DFT results

Q: What does GGA-PBE give for GeZrO4 [P21/m, #11] (uniaxially strained by +2% along [010], zero transverse strain) (remark: doubtful)?
A: The hole mass (harmonic mean over directions) is 2.873 m_e.

Q: What does DFT-LDA give for HfO2 (hafnium oxide) [P42/nmc, #137] (under biaxial strain of +3% in the (001) plane, other dimensions fixed)?
A: The mean electronic relative permittivity is 5.059.
As measured, unstrained HfO2 (phase not stated) has an electronic permittivity of 4 (refractive index squared).